orthorhombic Li₅NBr₂ (010) surface (space group Immm), 14.9 Å film
functional: DFT-LDA
electron affinity (EA): 2.01 eV

arsenopyrite-type FeAsSe (001) surface, 10.8 Å film
functional: r2SCAN meta-GGA
electron affinity (EA): 4.99 eV